{"compound": "Ag2GaAlO4", "space_group": "I-4", "method": "GGA-PBEsol", "volume [Å³/atom]": 13}
{"compound": "BaIn2O4", "space_group": "I41/amd", "system": "N substituting for O, 1 in 16", "method": "r2SCAN meta-GGA", "substitution energy [eV]": 4.7}
{"compound": "RhCo6Pd", "space_group": "Amm2, orthorhombic", "method": "r2SCAN meta-GGA", "density of states within about 0.4 eV of the Fermi level [states/eV per atom]": 0.706, "spin polarisation near the Fermi level [%]": -64.48, "largest spin moment on one atom [μB]": 2.058}
{"compound": "ZrCu6Ga6", "space_group": "Immm, orthorhombic", "method": "GGA-PBEsol", "bulk modulus [GPa]": 134}
{"compound": "Zr3Ir2RhAl3", "space_group": "P31m, trigonal", "system": "neutral C interstitial defect, 27-site supercell, all Δμ = 0 relative to the elemental phases", "method": "r2SCAN+SOC", "remark": "doubtful: it includes the strain energy of another functional's geometry", "defect formation energy [eV]": 0.9}
{"compound": "SrNiCu2Ga4", "space_group": "R-3m", "system": "(10-10) surface, 4.7 Å film", "method": "HSE06 hybrid DFT", "remark": "doubtful: it includes the strain energy of another functional's geometry", "surface energy [J/m2]": 1.0}
{"compound": "Al2Te3", "space_group": "Cc", "method": "HSE06 hybrid DFT", "volume [Å³/atom]": 32}
{"compound": "Rb3RhClF5", "space_group": "Cm, monoclinic", "method": "GGA-PBEsol", "volume [Å³/atom]": 24}
{"compound": "SrPdCuGe2", "space_group": "I-4m2, tetragonal", "method": "r2SCAN meta-GGA", "lattice constant a [Å]": 4.338, "lattice constant c [Å]": 10.21}
{"compound": "(11-20) RbY2TlS4 surface", "space_group": "P-6m2, hexagonal", "system": "8.0 Å slab", "method": "HSE06 hybrid DFT", "computed smallest direct gap [eV]": 3.279}
{"compound": "VRh8", "system": "(100) slab, ~8 Å slab cut parallel to the {110} planes of the cubic parent structure", "method": "r2SCAN meta-GGA", "work function [eV]": 4.4}
{"compound": "Hf2TaS4Te2", "space_group": "P3m1, trigonal", "system": "Se-for-Te substitution (next to 3 Ta), 1 out of 8", "method": "r2SCAN meta-GGA", "density of states within about 0.4 eV of the Fermi level [states/eV per atom]": 0.335}
{"compound": "(001) Ti3Nb2C4 surface", "space_group": "C2/m, monoclinic", "system": "6.5 Å slab", "method": "r2SCAN+SOC", "remark": "doubtful: it includes the strain energy of another functional's geometry", "surface energy [J/m2]": 2.5}
{"compound": "Mn3Fe3Ge2", "space_group": "P-6m2, hexagonal", "system": "neutral Mn on the Fe site, supercell size: 24 atoms", "method": "GGA-PBEsol", "density of states within about 0.4 eV of the Fermi level [states/eV per atom]": 0.991, "spin polarisation near the Fermi level [%]": 6.97, "net spin moment of the cell [μB]": 28.54, "largest spin moment on one atom [μB]": 1.684}
{"compound": "Ta3W2Mo", "space_group": "P2/m, monoclinic", "method": "GGA-PBEsol", "bulk modulus [GPa]": 255}
{"compound": "ditungsten nitride", "space_group": "P63/mmc, hexagonal", "system": "neutral vacant N site, supercell size: 24 atoms", "method": "r2SCAN+SOC", "density of states within about 0.4 eV of the Fermi level [states/eV per atom]": 0.590}
{"compound": "Nb2CSe2", "space_group": "P-3m1, trigonal", "system": "neutral native C interstitial, supercell size: 35 atoms", "method": "rVV10", "density of states within about 0.4 eV of the Fermi level [states/eV per atom]": 0.291}
{"compound": "boron monoselenide", "space_group": "P-3m1, trigonal", "system": "two-dimensional crystal, 2 layers thick", "method": "DFT-LDA", "mean electron mass [m_e]": 0.34}
{"compound": "TaCo6Ge6", "space_group": "P6/mmm, hexagonal", "method": "PET-OMat-S (machine-learned potential)", "elastic constant C44 [GPa]": 79.34, "Poisson's ratio (Hill average)": 0.274, "longitudinal speed of sound in a polycrystal [km/s]": 5.625, "transverse speed of sound in a polycrystal [km/s]": 3.140, "elastic Debye temperature [K]": 442.4}
{"compound": "Sc4GaC2Sb", "space_group": "P-6m2, hexagonal", "system": "neutral vacant Sb site, 32-site supercell, all Δμ = 0 relative to the elemental phases", "method": "r2SCAN meta-GGA", "defect formation energy [eV]": 1.3}
{"compound": "D024 TiPt3", "space_group": "P63/mmc", "system": "Ca substituting for Pt (site 2 of 2), 1 in 24", "method": "GGA-PBEsol", "density of states within about 0.4 eV of the Fermi level [states/eV per atom]": 0.596}
{"compound": "Ni2AgZnF8", "space_group": "Cmmm, orthorhombic", "system": "neutral Ag on the Ni site, supercell size: 24 atoms", "method": "r2SCAN meta-GGA", "remark": "not the ground state", "mean outward shift of the defect site's first shell of neighbours [Å]": 0.185, "largest shift of a host atom [Å]": 0.262}
{"compound": "Cd2Zn3S4Se", "space_group": "Imm2, orthorhombic", "method": "Stillinger-Weber (force field)", "volume [Å³/atom]": 22}
{"compound": "(101) Y3Ag2In surface", "space_group": "P4/mmm, tetragonal", "system": "6.8 Å slab", "method": "DFT-LDA", "work function [eV]": 3.7}